Calculated properties

## monoclinic PdF5 in C2/c
r2SCAN+rVV10 results
formation energy: -1.1 eV/atom

## CoNi5Ga6 in Immm
r2SCAN meta-GGA results
formation energy: -0.3 eV/atom

## tetragonal Cs2TcOF5 in I4mm
r2SCAN meta-GGA results
formation energy: -2.6 eV/atom

## monoclinic CsMnP2Se7 in C2
r2SCAN+rVV10 results
formation energy: -0.5 eV/atom

## Ag3ZnIn in P-1
r2SCAN meta-GGA results
formation energy: 0.0 eV/atom

## orthorhombic Sr6Pt(CN2)2N3 in P2_12_12
r2SCAN meta-GGA results
formation energy: -0.9 eV/atom

## monoclinic Cu5Au2Al2 in C2/m
r2SCAN meta-GGA results
formation energy: -0.1 eV/atom

## orthorhombic Rb2USe2S2 in Immm
r2SCAN+rVV10 results
formation energy: -1.4 eV/atom